Within HSE06, LiSr2RuO6 (I4/m) is found to have a calculated band gap of 0.00 eV.

Sc4GaC2Sb (P-6m2) was studied in HSE06, where its calculated band gap equals 0.00 eV.